First-principles data

At the LAK ΔSCF on r²SCAN geometries level, a Zn atom (neighbours O at 1.91, 1.92, 1.96 and 1.97 Å; nearest metal Ga at 2.83 Å) in low-density amorphous structure of InGaZnO₄ at 5.53 grams per cubic centimetre (defect-free, quenched sample 1) (remark: not checked against measurements; a learned potential made the glass) shows a core-level Zn 2p binding-energy shift (relative to its element's mean in the defect-free film) of -0.32 eV.